{"compound": "C16H22Br6F2N2Si", "space_group": "P-1, no. 2", "method": "rVV10", "energy of formation [eV per atom]": -0.4}
{"compound": "SnHg2Zn2Se5", "space_group": "R3m, no. 160", "method": "DFT (PBEsol)", "energy of formation [eV per atom]": -0.3}
{"compound": "MgCr3VSe8", "space_group": "R3m, no. 160", "system": "using the MgCr3VS8 cell parameters", "method": "DFT (PBEsol)", "remark": "doubtful: this method may have relaxed the cell to another structure than the given one", "net moment [μB per atom]": 0.2}
{"compound": "YbI2", "space_group": "Pnma, no. 62", "method": "DFT (PBEsol)", "shear modulus (Hill average) [GPa]": 11.24, "Young's modulus (Hill average) [GPa]": 28.57, "Poisson's ratio (Hill average)": 0.271, "longitudinal speed of sound in a polycrystal [km/s]": 2.335, "transverse speed of sound in a polycrystal [km/s]": 1.309, "elastic Debye temperature [K]": 131.3}